Calculated properties

According to r2SCAN+SOC, Sc3TiFe8 in R3m has an orbital moments (spins along c, Ti) of -0.020 μB and an orbital moments (spins along a, Ti) of -0.020 μB. According to r2SCAN+SOC, Ca5MnO6 in C2/m has an orbital moments (spins along b, Mn) of 0.003 μB and an orbital moments (spins along [1 0 0.01], Mn) of 0.003 μB. At the r2SCAN+SOC level, ZrMo2Fe9 in R-3m shows an orbital moments (spins along c, Zr) of -0.019 μB, an orbital moments (spins along c, Mo) of 0.008 μB, an orbital moments (spins along a, Zr) of -0.015 μB and an orbital moments (spins along a, Mo) of 0.012 μB. At the r2SCAN+SOC level, Zr4MnPd in P4/mcc shows an orbital moments (spins along c, Mn) of 0.000 μB and an orbital moments (spins along a, Mn) of -0.006 μB. At the r2SCAN+SOC level, Fe2MnGe in Fm-3m shows an orbital moments (spins along c, Fe) of 0.051 μB, an orbital moments (spins along c, Mn) of 0.020 μB, an orbital moments (spins along a, Fe) of 0.050 μB and an orbital moments (spins along a, Mn) of 0.013 μB. According to r2SCAN+SOC, TiFeCo2 in P4/mmm has an orbital moments (spins along c, Ti) of -0.016 μB, an orbital moments (spins along c, Fe) of 0.053 μB, an orbital moments (spins along a, Ti) of -0.013 μB and an orbital moments (spins along a, Fe) of 0.059 μB. At the r2SCAN+SOC level, Sc6CrBi2 in P-62m shows an orbital moments (spins along c, Cr) of -0.015 μB, an orbital moments (spins along c, Bi) of 0.007 μB, an orbital moments (spins along a, Cr) of -0.016 μB and an orbital moments (spins along a, Bi) of 0.008 μB. According to r2SCAN+SOC, Fr2FeF6 in I4/mmm has an orbital moments (spins along c, Fe) of 0.020 μB. According to r2SCAN+SOC, Ca2Mn2C2N in C2/m has an orbital moments (spins along [−0.48 0 1], Mn) of 0.013 μB. At the r2SCAN+SOC level, Mn3Co4Ga in I4/mmm shows an orbital moments (spins along c, Co) of 0.020 μB and an orbital moments (spins along a, Co) of 0.018 μB. According to r2SCAN+SOC, MnFe4SiB2 in I4/mcm has an orbital moments (spins along c, Mn) of 0.021 μB, an orbital moments (spins along c, Fe) of 0.046 μB, an orbital moments (spins along c, Si) of -0.002 μB, an orbital moments (spins along a, Mn) of 0.017 μB, an orbital moments (spins along a, Fe) of 0.043 μB and an orbital moments (spins along a, Si) of -0.001 μB. According to r2SCAN+SOC, sodium manganese trifluoride in Pnma has an orbital moments (spins along c, Mn) of 0.002 μB and an orbital moments (spins along b, Mn) of 0.002 μB. According to r2SCAN+SOC, CoIr3 in Pm-3m has an orbital moments (spins along a, Co) of 0.055 μB and an orbital moments (spins along b, Co) of 0.053 μB. According to r2SCAN+SOC, Ni4Rh4Cu in I4/mmm has an orbital moments (spins along c, Rh) of 0.066 μB, an orbital moments (spins along c, Cu) of 0.006 μB, an orbital moments (spins along a, Rh) of 0.062 μB and an orbital moments (spins along a, Cu) of 0.001 μB. At the r2SCAN+SOC level, K6MnSe4 in P6_3mc shows an orbital moments (spins along c, Mn) of 0.014 μB and an orbital moments (spins along a, Mn) of 0.013 μB. According to r2SCAN+SOC, MnNi2Cu in I4/mmm has an orbital moments (spins along c, Mn) of 0.012 μB, an orbital moments (spins along a, Mn) of 0.017 μB and an orbital moments (spins along a, Ni) of 0.028 μB. According to r2SCAN+SOC, Rh2PdPt9 in P4/mmm has an orbital moments (spins along c, Rh) of 0.033 μB, an orbital moments (spins along c, Pd) of -0.015 μB, an orbital moments (spins along a, Rh) of 0.042 μB and an orbital moments (spins along a, Pd) of -0.025 μB. At the r2SCAN+SOC level, MnNi2Pd8 in C2/m shows an orbital moments (spins along [0.12 0 1], Mn) of 0.016 μB, an orbital moments (spins along [0.12 0 1], Ni) of 0.085 μB, an orbital moments (spins along b, Mn) of 0.016 μB and an orbital moments (spins along b, Ni) of 0.077 μB. At the r2SCAN+SOC level, Mo2Pd9Zn in P4/mmm shows an orbital moments (spins along a, Mo) of -0.033 μB. At the r2SCAN+SOC level, VPt6Sb in P4/mmm shows an orbital moments (spins along c, Sb) of -0.006 μB and an orbital moments (spins along a, Sb) of 0.007 μB. According to r2SCAN+SOC, Fe2Si in Cmcm has an orbital moments (spins along c, Si) of -0.003 μB and an orbital moments (spins along b, Si) of -0.002 μB. At the r2SCAN+SOC level, VNiRuPt in Pmmm shows an orbital moments (spins along b, Ru) of 0.047 μB and an orbital moments (spins along b, Pt) of 0.045 μB. According to r2SCAN+SOC, MnFe5Ni6 in Cmmm has an orbital moments (spins along c, Mn) of 0.012 μB and an orbital moments (spins along a, Mn) of 0.013 μB. According to r2SCAN+SOC, Ba2CuN2 in I4/mmm has an orbital moments (spins along c, Ba) of 0.001 μB and an orbital moments (spins along a, Ba) of 0.002 μB. According to r2SCAN+SOC, NbCr2P in Cmcm has an orbital moments (spins along c, Cr) of -0.006 μB and an orbital moments (spins along b, Cr) of -0.013 μB. At the r2SCAN+SOC level, V2CrFe in P4/mmm shows an orbital moments (spins along c, Cr) of -0.005 μB, an orbital moments (spins along c, Fe) of 0.039 μB, an orbital moments (spins along a, Cr) of -0.005 μB and an orbital moments (spins along a, Fe) of 0.040 μB. According to r2SCAN+SOC, HfNbMn4 in P-3m1 has an orbital moments (spins along [2 4 −3], Hf) of -0.013 μB, an orbital moments (spins along [2 4 −3], Nb) of 0.006 μB, an orbital moments (spins along a, Hf) of -0.019 μB and an orbital moments (spins along a, Nb) of -0.005 μB. At the r2SCAN+SOC level, MgMnGe in P4/nmm shows an orbital moments (spins along c, Mn) of 0.015 μB and an orbital moments (spins along a, Mn) of 0.016 μB. At the r2SCAN+SOC level, LaCrSi2 in Cmcm shows an orbital moments (spins along b, Cr) of -0.015 μB, an orbital moments (spins along a, La) of -0.004 μB and an orbital moments (spins along a, Cr) of -0.017 μB. At the r2SCAN+SOC level, Ti2Fe2Ni2GaAl in P-4m2 shows an orbital moments (spins along c, Fe) of 0.024 μB and an orbital moments (spins along a, Fe) of 0.026 μB. According to r2SCAN+SOC, ZrCo5 in P6/mmm has an orbital moments (spins along c, Zr) of -0.025 μB and an orbital moments (spins along a, Zr) of -0.028 μB. At the r2SCAN+SOC level, GdCu2InO4 in P-3m1 shows an orbital moments (spins along [−0.07 −0.14 1], Gd) of 0.019 μB and an orbital moments (spins along a, Gd) of 0.017 μB.